- Pb2FeOsO6 [R3]: DFT-HSE06 (remark: the magnetic order is undecided) total magnetic moment per atom 0.20 μB/atom
- Sr4BeAl7O3(BO3)8F [R3]: DFT-r2SCAN total magnetic moment per atom 0.00 μB/atom
- WZ AlAs: HSEsol total magnetic moment per atom 0.00 μB/atom
- TiMoRe2 [P4/mmm]: DFT-r2SCAN total magnetic moment per atom 0.00 μB/atom